Calculated properties

amorphous Hf2Si2O5N2, reaction Hf-N + H2 → Hf-H + H-N of one molecule with one Hf-N bond, at one 2.05 Å bond picked for a low product, with the attacked Hf bonded to 3 N and 3 O, and the leaving N to 1 Si and 2 Hf at angles of 116° and 130° to the bond, at the transition state / r2SCAN+rVV10 (remark: a learned potential made the glass; the attacked bond doesn't fully break) / imaginary normal-mode frequency with the remainder of the glass matrix immobilized: 390 cm-1 / Hf···N separation of the attacked centre and the leaving atom: 2.15 angstrom / interatomic distance from the attacked Hf center to the attacking H of the reacting molecule: 2.18 angstrom / distance between the molecule's attacking and transferred hydrogen atoms: 0.88 angstrom / internuclear distance r from the migrating H to the leaving-group N: 1.53 angstrom
amorphous SiBCN with 8% H (modelled as Si28B24N54C8H10), reaction Si-N + CH3OH → Si-OCH3 + H-N of one molecule with one Si-N bond, at one 1.78 Å bond picked as typical, with the attacked Si bonded to 4 N, and the leaving N to 3 Si at angles of 111° and 122° to the bond, at the transition state / r2SCAN+rVV10 (remark: the glass is a bond-switching model; other bonds change too) / imaginary normal-mode frequency with the remainder of the glass matrix immobilized: 1116 cm-1 / Si···N separation of the attacked centre and the leaving atom: 2.00 angstrom / distance of the molecule's oxygen atom from the attacked silicon atom: 1.95 angstrom / distance between the O of the molecule and the transferred H: 1.17 angstrom / internuclear distance r from the migrating H to the leaving-group N: 1.36 angstrom
amorphous GeO2, reaction Ge-O + CH3OH → Ge-OCH3 + H-O of one molecule with one Ge-O bond, at one 1.77 Å bond picked for a low product, with the attacked Ge bonded to 4 O, and the leaving O to 2 Ge at an angle of 111° to the bond, at the transition state / r2SCAN+rVV10 (remark: a learned potential made the glass; other bonds change too; the attacked bond doesn't fully break) / imaginary normal-mode frequency with the remainder of the glass matrix immobilized: 1136 cm-1 / Ge···O separation of the attacked centre and the leaving atom: 1.89 angstrom / distance of the molecule's oxygen atom from the attacked germanium atom: 1.88 angstrom / distance between the O of the molecule and the transferred H: 1.23 angstrom / internuclear distance r from the migrating H to the leaving-group O: 1.23 angstrom
GeSe glass, reaction Ge-Ge + H2O → Ge-OH + H-Ge of one molecule with one Ge-Ge bond, at one 2.65 Å bond picked for a low transition state, with the attacked Ge bonded to 2 Se and 2 Ge, and the leaving Ge to 2 Se and 2 Ge at angles of 99°, 108° and 140° to the bond, at the transition state / r2SCAN+rVV10 (remark: a learned potential made the glass; the highest of 2 saddles) / imaginary normal-mode frequency with the remainder of the glass matrix immobilized: 94 cm-1 / Ge(attacked)–Ge(leaving) distance: 3.39 angstrom / distance of the molecule's oxygen atom from the attacked germanium atom: 2.27 angstrom / distance between the O of the molecule and the transferred H: 0.99 angstrom / internuclear distance r from the migrating H to the leaving-group Ge: 2.04 angstrom